Simulation summary

intermetallic HfTiSn (P-62m) / MACE-MPA-0 (machine-learned potential) / bulk modulus B: 123 GPa
zirconium zinc oxide Zr<sub>2</sub>ZnO (Cmcm) / PBEsol / bulk modulus B: 152 GPa
intermetallic BaSrPtZn (R3m) / PBEsol / bulk modulus B: 23 GPa
Mo6SbAs (Pm-3) / PBEsol / bulk modulus B: 242 GPa
Co4Cu3PtNi6 (P1) / EAM (force field) / bulk modulus B: 177 GPa
indium hafnium selenide In<sub>2</sub>HfSe<sub>3</sub> (P2<sub>1</sub>/m) / rVV10 / bulk modulus B: 30 GPa
intermetallic Mn<sub>2</sub>Fe<sub>5</sub>Co (I4mm) / PBEsol / bulk modulus B: 240 GPa
molybdenum tungsten manganese silicide MoW<sub>2</sub>Mn<sub>6</sub>Si<sub>3</sub> (C2/m) / r²SCAN / bulk modulus B: 287 GPa
chalcopyrite ZnGeSb2 (I-42d) / r²SCAN / bulk modulus B: 53 GPa
Zr<sub>2</sub>PtGeSi (C2/m) / PBEsol / bulk modulus B: 168 GPa
strontium iron zirconium oxide SrFe<sub>2</sub>ZrO<sub>6</sub> (Pmn2<sub>1</sub>) / CHGNet 0.3.0 (machine-learned potential) (remark: not the ground state) / bulk modulus B: 130 GPa
tantalum niobium carbide TaNbC (Pmc2<sub>1</sub>) / r²SCAN / bulk modulus B: 256 GPa
intermetallic V<sub>12</sub>Cr<sub>2</sub>FeRu (I4/mmm) / PET-OMat-S (machine-learned potential) / bulk modulus B: 200 GPa
CaMg<sub>2</sub>CdTe<sub>3</sub>Se (Immm) / PBEsol / bulk modulus B: 51 GPa
calcium bismuth fluoride Ca<sub>2</sub>BiF (P2<sub>1</sub>/c) / PET-MAD-S 1.6+D3(BJ) (machine-learned potential) / bulk modulus B: 42 GPa
tantalum vanadium germanide TaVGe (Pnma) / PBEsol / bulk modulus B: 210 GPa